DFT results

InAt3 (C2/m), sheet, 1 layer; DFT-LDA; electron affinity (EA): 4.65 eV